| crystal | case | method | remark | result |
|---|---|---|---|---|
| bare Cu(111) | reaction Hf(OiPr)4 → C12H27HfO4* + H* (by C-H scission; Hf(OiPr)4 = tetraisopropoxohafnium) at a full inhibitor layer of acetic acid (bound by AcOH → C2H3O2* + ½ H2; 6.7 per nm²), less one molecule per cell,, 1.48 nm² cell, gas at 10 Pa | transition-state theory on rev-vdW-DF2//r2SCAN+rVV10 | not checked against measurements; the inhibitors move aside, over an unknown barrier; with estimated vibrations | Arrhenius activation energy of the reaction from the adsorbed state (250 °C) 0.80 eV; log10 of the rate constant of the reaction from the adsorbed state in s⁻¹ (250 °C) 4.8; log10 of the reverse rate constant in s⁻¹ (250 °C) 6.8; log10 of the reaction probability per collision (250 °C) -9.2 |
| bare W(110) | reaction Hf(NMe2)4 → Hf(NMe2)3* + NMe2* (Hf(NMe2)4 = tetrakis(dimethylamido)hafnium) at a full inhibitor layer of diethyl disulfide (bound by Et2S2 → 2 C2H5S*; 2.7 per nm²), less one molecule per cell,, 1.48 nm² cell | r2SCAN+rVV10 | not checked against measurements; an unconfirmed saddle; the inhibitors move aside, over an unknown barrier; the reference layer relaxed to a lower form | transition-state energy (relative to the separated reactants) -0.41 eV; activation barrier (from the adsorbed state) 0.51 eV; shift of the transition-state energy by the inhibitor (inhibited less uninhibited surface, each at its best site) 3.18 eV |
| a-HfO2 slab with 6.7 surface OH per nm² | Hf(NO3)4 adsorbed on a full inhibitor layer of acetic acid (bound by AcOH + OH* → C2H3O2* + H2O; 6.7 per nm²), A = 1.19 nm², P = 10 Pa | transition-state theory on ωB97M-V//r2SCAN+rVV10 | not checked against measurements; one patch of a glass that a learned potential made; with estimated vibrations | log10 of the equilibrium fractional coverage by the intact molecule, ignoring reactions (250 °C) -0.1 |
| clean TiN(100) | reaction CCTBA → Co2(CO)5(C6H10)* + CO* (CCTBA = dicobalt hexacarbonyl tert-butylacetylene) at a full inhibitor layer of aniline (bound by aniline → C6H6N* + ½ H2; 4.5 per nm²), less one molecule per cell,, lateral cell area: 1.78 nm² | rev-vdW-DF2//r2SCAN+rVV10 | not checked against measurements | transition-state energy (relative to the separated reactants) 0.99 eV; activation barrier (from the adsorbed state) 1.71 eV; shift of the transition-state energy by the inhibitor (inhibited less uninhibited surface, each at its best site) 2.39 eV; reaction energy (from the separated reactants to the adsorbed products) 0.98 eV |
| amorphous Al2O3 surface of 7.2 OH/nm² carrying the O-MoO2Br* product of the MoO2Br2 step O-H* + MoO2Br2 → O-MoO2Br* + HBr | reaction MoO2Br* + H2 → MoHOBr(OH)*, lateral cell area: 1.11 nm² | ωB97M-V//r2SCAN+rVV10 | not checked against measurements; one patch of a glass that a learned potential made; the slab has a lower form | activation barrier (from the adsorbed state) 1.87 eV; transition-state energy (relative to the separated reactants) 1.74 eV; reaction energy (from the separated reactants to the adsorbed products) 0.30 eV |
| a-SiO2 slab with 4.1 surface OH per nm² | trihydrido(trimethylamine)aluminium adsorbed, lateral cell area: 1.45 nm² | transition-state theory on r2SCAN+rVV10 | not checked against measurements; one patch of a glass that a learned potential made; the slab has a lower form | Arrhenius activation energy of molecular desorption (250 °C) 1.04 eV; log10 of the prefactor of molecular desorption in s⁻¹ (250 °C) 16.8; log10 of the rate constant of molecular desorption in s⁻¹ (150 °C) 4.4; log10 of the rate constant of molecular desorption in s⁻¹ (250 °C) 6.8; log10 of the rate constant of molecular desorption in s⁻¹ (350 °C) 8.4; log10 of the rate constant of molecular desorption in s⁻¹ (450 °C) 9.5 |
| amorphous MoO3, OH coverage 4.1 nm⁻² (native MoOx model) | reaction Hf(NMe2)4 → Hf(NMe2)3* + NMe2* (Hf(NMe2)4 = tetrakis(dimethylamido)hafnium) at a full inhibitor layer of bis(dimethylamino)dimethylsilane (bound by SiMe2(NMe2)2 + H* → SiC4H12N* + C2H7N; 2.0 per nm²), less one molecule per cell,, A = 1.46 nm², P = 10 Pa | transition-state theory on r2SCAN+rVV10 | not checked against measurements; from a constrained structure, not a true saddle; in the adsorbed product the ligand only bridges to the surface; no saddle was found; one patch of a glass that a learned potential made; the product can fall back, so it assumes a further step that takes 1 s; with estimated vibrations | log10 of the net rate per site in s⁻¹, ignoring competing reactions (150 °C) -2.8; log10 of the net rate per site in s⁻¹, ignoring competing reactions (250 °C) -2.2; log10 of the net rate per site in s⁻¹, ignoring competing reactions (350 °C) -2.3 |
| bare Ru(0001) | reaction [C3H5O]* + HfCl4 → Cl* + [C3H5O]HfCl3* at a full inhibitor layer of acetone (bound by acetone → C3H5O* + ½ H2; 4.4 per nm²), 1.57 nm² cell, gas at 10 Pa | transition-state theory on r2SCAN+rVV10 | not checked against measurements; from a constrained structure, not a true saddle; the product can fall back, so it assumes a further step that takes 1 s; the top may be a constrained point on the way into the layer; with estimated vibrations | log10 of the net rate per site in s⁻¹, ignoring competing reactions (150 °C) -3.0; log10 of the net rate per site in s⁻¹, ignoring competing reactions (250 °C) -4.9; log10 of the net rate per site in s⁻¹, ignoring competing reactions (350 °C) -6.2 |
| (2×1)-reconstructed Si0.5Ge0.5(100) with each dimer atom capped by one Cl | reaction Si3H8 → SiH(SiH3)2* + H*, A = 1.22 nm², P = 10 Pa | transition-state theory on r2SCAN+rVV10 | this method missed its lab check on sticking probabilities; one random arrangement of the alloy; the product can fall back, so it assumes a further step that takes 1 s; with estimated vibrations | log10 of the net rate per site in s⁻¹, ignoring competing reactions (150 °C) -18.0; log10 of the net rate per site in s⁻¹, ignoring competing reactions (250 °C) -16.2; log10 of the net rate per site in s⁻¹, ignoring competing reactions (350 °C) -15.9; log10 of the net rate per site in s⁻¹, ignoring competing reactions (450 °C) -15.7 |
| amorphous TiO2 slab with a surface OH density of 4.1 nm⁻² after a single ligand exchange between (NtBu)2(NMe2)2Mo and O-H* giving O-Mo(NtBu)2(NMe2)* and Me2NH | H2 adsorbed, lateral cell area: 1.46 nm² | r2SCAN+rVV10 | one patch of a glass that a learned potential made; the precursor's own reaction is doubtful | change in the cell's dipole moment on adsorption (positive if its positive end points outward) 0.11 e Å; zero-point correction to the adsorption energy 0.10 eV; harmonic entropy of adsorption (250 °C, 1 bar) -100 J/(mol K) |
| AlN(0001), with NH2 on three in four of the top Al atoms and NH3 on the rest, carrying the product of Mo(cht)(CO)3 → Mo(cht)(CO)2* + CO | reaction Mo(cht)(CO)2* + H2 → Mo(cht)(CO)(H2)* + CO, 1.00 nm² cell, gas at 10 Pa | transition-state theory on optB88-vdW//r2SCAN+rVV10 | not checked against measurements; the ligand could probably leave far faster unaided; the polar slab has an unscreened field; with estimated vibrations | log10 of the net rate per site in s⁻¹, ignoring competing reactions (150 °C) -19.0; log10 of the net rate per site in s⁻¹, ignoring competing reactions (250 °C) -14.7; log10 of the net rate per site in s⁻¹, ignoring competing reactions (350 °C) -11.7; log10 of the net rate per site in s⁻¹, ignoring competing reactions (450 °C) -9.6 |
| amorphous WO3 with 4.1 OH per nm² (a model of tungsten's native oxide) | reaction Ru(chd)(CO)3 → C9H7O3Ru* + H* (by C-H scission; Ru(chd)(CO)3 = tricarbonyl(1,3-cyclohexadiene)ruthenium), 1.46 nm² cell, gas at 10 Pa | transition-state theory on r2SCAN+rVV10 | this method missed its lab check on sticking probabilities; a higher saddle may lie on the way; an unconfirmed saddle; an upper limit; one patch of a glass that a learned potential made; with estimated vibrations | log10 of the prefactor of the reaction from the adsorbed state in s⁻¹ (250 °C) 11.8; log10 of the rate constant of the reaction from the adsorbed state in s⁻¹ (250 °C) -7.7 |
| Si(100)-(2×1), with one H on each dimer atom, carrying the product of Si-H* + MoCp2H2 → Si-MoH2(C5H5)* + CpH | reaction MoH2(C5H5)* + H2 → MoH3* + CpH, lateral cell area: 1.18 nm² | r2SCAN+rVV10 | the precursor's own reaction is doubtful | length of the new Mo-H bond in the product 1.67 Å |
| disordered RuO2 on Ru(0001) with an OH density of 3.8 nm⁻² (ruthenium native-oxide model) | bis(cyclopentadienyl)cobalt adsorbed, lateral cell area: 1.57 nm² | rev-vdW-DF2//r2SCAN+rVV10 | not checked against measurements; crowded by its periodic images; its electronic state is in doubt; one patch of a glass that a learned potential made; the adsorbed molecule is an ion | molecular adsorption energy (negative if bound) -2.16 eV |
| clean NiAl(110) | reaction HfCp(NMe2)3 → Hf(NMe2)3* + C5H5* (HfCp(NMe2)3 = (cyclopentadienyl)tris(dimethylamido)hafnium), lateral cell area: 0.92 nm² | rev-vdW-DF2//r2SCAN+rVV10 | not checked against measurements | reaction energy (from the separated reactants to the adsorbed products, with the surface annealed) -1.02 eV |
| amorphous Si3N4 with 4.3 NH2 and 4.3 NH per nm² | reaction C4H7O2* + H2O → nPrCOOH + OH* at a full inhibitor layer of butanoic acid (bound by nPrCOOH + NH2* → C4H7O2* + NH3; 4.3 per nm²), 1.16 nm² cell | rev-vdW-DF2//r2SCAN+rVV10 | r2SCAN+rVV10 missed its lab check on layers' densities and losses; a higher saddle may lie on the way; a lower path may exist; an unconfirmed saddle; its edge-sharing tetrahedra may be unusually reactive; one patch of a glass that a learned potential made; the slab has a lower form | activation barrier (from the adsorbed state) 0.86 eV; transition-state energy (relative to the separated reactants) 0.26 eV |
| amorphous Si2N2O with 1.7 NH2, 3.4 OH and 3.4 NH per nm² | reaction O-H* + Ru(PhEt)(Et-chd) → O-Ru(Et-chd)(PhEt·H)* (Ru(PhEt)(Et-chd) = (1-ethyl-1,4-cyclohexadiene)(ethylbenzene)ruthenium), 1.18 nm² cell | optB88-vdW//r2SCAN+rVV10 | r2SCAN+rVV10 missed its lab check on barriers; a higher saddle may lie on the way; a lower path may exist; an unconfirmed saddle; crowded by its periodic images; its edge-sharing tetrahedra may be unusually reactive; one patch of a glass that a learned potential made; the slab has a lower form | activation barrier (from the adsorbed state) 1.45 eV; transition-state energy (relative to the separated reactants) 0.27 eV |
| amorphous Ta2O5 with 4.7 OH per nm² | reaction Mo(MeCp)(CO)2(NO) → Mo(CO)2(NO)* + MeCp* (Mo(MeCp)(CO)2(NO) = dicarbonyl(methylcyclopentadienyl)(nitrosyl)molybdenum), 1.27 nm² cell | ωB97M-V//r2SCAN+rVV10 | r2SCAN+rVV10 missed its lab check on barriers; one patch of a glass that a learned potential made; the saddle may be that of another motion; the slab has a lower form | activation barrier (from the adsorbed state) 2.24 eV; transition-state energy (relative to the separated reactants) 0.76 eV |